Calculated properties

| crystal | case | theory | average bond length for the stretching mode [Å] |
|---|---|---|---|
| (101) surface of α-cristobalite SiO2 with 4.9 Q³ silanols/nm² | band of the O-H stretch of weakly hydrogen-bonded OH bonded to Si (the higher in wavenumber of 2 such; 3 modes per cell) at the reacting site before the step O-H* + HfBr4 → O-HfBr3* + HBr, cell area 1.6 nm² | rev-vdW-DF2 | 0.976 |